First-principles data

When BaSrHgAs2 in P3m1 (+4.5% uniaxial strain along [1-100]) is calculated with DFT (PBEsol), the energy difference ΔE with respect to the unstrained lattice is 7.666 meV/atom and the longitudinal stress in uniaxial tension (+) or compression (−) is 1.837 GPa.
When monoclinic Na3In2Cl5 in C2/m, monoclinic is calculated with AM05 (remark: doubtful), the directional harmonic mean hole mass ⟨1/mh*⟩⁻¹ is 1.599 mₑ.
We ran PBE+rVV10L on h-BN in P63/mmc (remark: doubtful) and found that its directional harmonic mean hole mass ⟨1/mh*⟩⁻¹ is 0.933 mₑ.
When cubic yttrium orthoborate in Pm-3m, cubic is calculated with MACE-MPA-0 (machine-learned potential) (remark: without LO-TO splitting), the highest optical phonon frequency at Γ is 606 cm-1.